DFT results

Formula, Symmetry, Method, Bulk modulus B [GPa]
tetragonal GdRh2B2C, I4/mmm, r2SCAN, 211
triclinic Cu3MgV4O14 (copper magnesium vanadium oxide), P1, r2SCAN, 75